DFT results

Gd-substituted m-phase Hf0.5Zr0.5O2 (P21/c) with a Gd cation fraction of 6.25% and a compensating O-vacancy fraction of 1.56%, clamped to the polar phase's (001) plane at +2% biaxial strain, in its own lowest orientation, one quasi-random Hf15Zr15Gd2O63 cell by r2SCAN+rVV10 -> effective coordination number of oxygen 3.4, mean bond length of oxygen atoms 2.137 Å